Calculated properties

Compound	System	Method	Remark	C_Q (e²qQ/h) of ²H [MHz]	EFG asymmetry parameter η
low-density a-InGaZnO4 model with ρ = 5.53 g·cm⁻³	H atom (of a hydroxyl; nearest O at 0.968 and 2.38 Å; its O has Ga at 1.95 Å (which has 4 O), Zn at 2.07 Å (5 O), Zn at 2.36 Å (5 O)) at interstitial H (charge +1; as a hydroxyl; nearest metals Ga at 2.3 Å, Zn at 2.6 Å, Zn at 2.9 Å, Zn at 3.6 Å and Zn at 3.6 Å)	LAK on r²SCAN geometries	such values missed their lab check, which had only other elements; a learned potential made the glass; includes a lasting rearrangement of the glass	0.298	0.03